Computed values

When Al2Tl2SSe3 [P3m1] (-3% biaxial strain in the (0001) plane) is calculated with PET-OMat-S (machine-learned potential) (remark: without LO-TO splitting), the top optical phonon is 388 cm⁻¹. When Ni2AuCd [P4/mmm] (-1% uniaxial strain along [100]) is calculated with BEEF-vdW (remark: without LO-TO splitting), the top optical phonon is 206 cm⁻¹. We ran PET-OMat-S (machine-learned potential) on Fe3Si [Fm-3m] (-2.4% uniaxial strain along [001], other dimensions held) (remark: without LO-TO splitting) and found that its top optical phonon is 355 cm⁻¹. We ran r²SCAN on A15 Cr$_3$Pt (remark: without LO-TO splitting) and found that its top optical phonon is 257 cm⁻¹. We ran HSE06 on MgAuGa [F$\bar{4}$3m] (remark: without LO-TO splitting) and found that its top optical phonon is 234 cm⁻¹. We ran PBEsol on Cs$_2$P$_2$SO$_5$ [Imm2] (remark: without LO-TO splitting) and found that its top optical phonon is 1223 cm⁻¹. We ran HSE06 on V$_5$Zn [Cmmm] (remark: without LO-TO splitting) and found that its top optical phonon is 322 cm⁻¹. We ran r²SCAN on Ga$_3$BNAs$_3$ [Amm2] (remark: without LO-TO splitting) and found that its top optical phonon is 675 cm⁻¹. We ran LDA on La$_2$Zn$_2$AsSbO$_2$ [P4mm] (remark: without LO-TO splitting) and found that its top optical phonon is 434 cm⁻¹. When Ni5GaAs [P4/mmm] is calculated with PBEsol (remark: without LO-TO splitting), the top optical phonon is 315 cm⁻¹. We ran PET-MAD-S 1.6 (machine-learned potential) on Fr$_2$LuAgBr$_6$ [Fm$\bar{3}$m] (remark: without LO-TO splitting) and found that its top optical phonon is 176 cm⁻¹. We ran LDA on Al$_3$P$_2$As [Imm2] (remark: without LO-TO splitting) and found that its top optical phonon is 438 cm⁻¹. We ran PET-OMAD-S (machine-learned potential) on CdIn$_2$SnAs$_4$ [I$\bar{4}$2m] (remark: without LO-TO splitting) and found that its top optical phonon is 221 cm⁻¹. We ran PBEsol on Li$_3$UO$_4$ [I4/mmm] (remark: without LO-TO splitting) and found that its top optical phonon is 599 cm⁻¹. We ran r²SCAN on Ag$_2$InGaSe$_4$ [I$\bar{4}$2m] (remark: without LO-TO splitting) and found that its top optical phonon is 249 cm⁻¹. We ran PET-OMat-S (machine-learned potential) on MgPd$_3$Ni$_2$ [P$\bar{3}$m1] (remark: without LO-TO splitting) and found that its top optical phonon is 305 cm⁻¹.